First-principles data

vanadium disilicide (VSi2) (P6222, #180), H in an interstitial position (H_i), other low-energy H site, coordination shell 2 V + 2 Si, distance to nearest ideal Si position 1.62 Å
functional: DFT (r2SCAN)
minimum H-V distance: 1.73 angstrom
minimum H-Si distance: 1.75 angstrom